Simulation summary

Bi-I(10-11) (film 11.3 angstroms in thickness) was studied in optB86b-vdW (remark: doubtful: it includes the strain energy of another functional's geometry), where its surface energy γ equals 0.5 J/m². Experimentally, Bi (phase not stated) has a mean surface energy of 0.501 J/m² (509 to 518 K).
Within MACE-MPA-0 (machine-learned potential), the (110) surface of LiTiO2 in P4/mmm (6.3 Å film) is found to have a surface energy γ of 0.5 J/m².
Within WC, GaIn₂P₃(010) in Imm2 (film 12.1 angstroms in thickness) (remark: doubtful: it includes the strain energy of another functional's geometry) is found to have a surface energy γ of 0.8 J/m².
Within MACE-MPA-0 (machine-learned potential), ordered Ge₀.₅Si₀.₅O₂(001) in P2₁ (film 14.3 angstroms in thickness) is found to have a surface energy γ of 1.4 J/m².